Simulation summary

D03 Fe3Al | PBEsol+DMFT | maximum long-time d-shell magnetic moment in the paramagnetic phase: 2.295 Bohr magnetons | highest instantaneous on-site magnetic moment of the d electrons: 2.596 Bohr magnetons
monoclinic MnNiSe4 in C2/m | PBEsol+DMFT | maximum long-time d-shell magnetic moment in the paramagnetic phase: 2.910 Bohr magnetons | highest instantaneous on-site magnetic moment of the d electrons: 3.198 Bohr magnetons
1T-VSe2 | PBEsol+DMFT | maximum long-time d-shell magnetic moment in the paramagnetic phase: 0.665 Bohr magnetons | highest instantaneous on-site magnetic moment of the d electrons: 1.950 Bohr magnetons
orthorhombic IrNi6Cu3Ag2 in Immm | PBEsol+DMFT | maximum long-time d-shell magnetic moment in the paramagnetic phase: 0.315 Bohr magnetons | highest instantaneous on-site magnetic moment of the d electrons: 1.024 Bohr magnetons | QP mass enhancement: 1.956
tetragonal TaNb2Ge2 in P4/mbm | PBEsol+DMFT | maximum long-time d-shell magnetic moment in the paramagnetic phase: 0.092 Bohr magnetons | highest instantaneous on-site magnetic moment of the d electrons: 1.717 Bohr magnetons | QP mass enhancement: 1.055
cubic TaCo7 in Fm-3m, neutral cobalt monovacancy (V_{Co}) (next to 12 Co), simulation box of 32 atoms | PBEsol+DMFT | maximum long-time d-shell magnetic moment in the paramagnetic phase: 0.801 Bohr magnetons | highest instantaneous on-site magnetic moment of the d electrons: 1.662 Bohr magnetons
CaCoO2 in Cmmm | PBEsol+DMFT | maximum long-time d-shell magnetic moment in the paramagnetic phase: 2.890 Bohr magnetons | highest instantaneous on-site magnetic moment of the d electrons: 2.914 Bohr magnetons
cubic CrIrAl2(110) in Fm-3m, 6.4 Å thick | PBEsol+DMFT | maximum long-time d-shell magnetic moment in the paramagnetic phase: 3.893 Bohr magnetons | highest instantaneous on-site magnetic moment of the d electrons: 4.048 Bohr magnetons